First-principles data

Within MACE-MPA-0 (machine-learned potential), Zr2AlN3 [Immm] (remark: without LO-TO splitting) is found to have a top zone-centre optical mode of 503 cm⁻¹.
Within DFT-PBEsol, tetragonal LaAuCdGe2 [I-4m2, #119] (remark: without LO-TO splitting) is found to have a top zone-centre optical mode of 240 cm⁻¹.
GeSn3S7Se [P3m1] (on the lattice of HfSn3S7Se) was studied in rVV10 (remark: without LO-TO splitting), where its top zone-centre optical mode equals 328 cm⁻¹.
orthorhombic ZrSe5 [Cmcm, #63] (under uniaxial strain of -0.8% in the [001] direction) was studied in rVV10 (remark: without LO-TO splitting), where its top zone-centre optical mode equals 282 cm⁻¹.
tetragonal LiBiOSe [P4/nmm, #129] (-2.25% (001) biaxial strain) was studied in r2SCAN+D3(BJ) (remark: without LO-TO splitting), where its top zone-centre optical mode equals 504 cm⁻¹.
Within DFT-HSE06, cubic Mo3Co [Pm-3n, #223] (remark: doubtful; without LO-TO splitting) is found to have a top zone-centre optical mode of 257 cm⁻¹.
Within HSE06+D3, TiP2O6F2 [P-3] (remark: without LO-TO splitting) is found to have a top zone-centre optical mode of 1170 cm⁻¹.
VPd [Pmma] (+1.5% uniaxial strain along [100], other dimensions held) was studied in HSE12 (remark: without LO-TO splitting), where its top zone-centre optical mode equals 215 cm⁻¹.